Computed values

With DFT-r2SCAN, we obtain for TaRu8 [I4/mmm] a calculated band gap of 0.00 eV.
Calculations on MnCoCd2 [P4/mmm] with rVV10 yield an orbital moment of the most magnetic element of 0.015 μB.
Calculations on Cd₃Hg₃Se₂Te₄ [Cm, #8] with MACE-MPA-0 (machine-learned potential) yield a volume of 34.6 Å³/atom.
With DFT-r2SCAN, we obtain for TaSTe [F-43m] (remark: doubtful: the cell is unstable against strain in DFT) an elastic constant C11 of 14.09 GPa, an elastic constant C12 of 68.44 GPa and an elastic constant C44 of -13.96 GPa.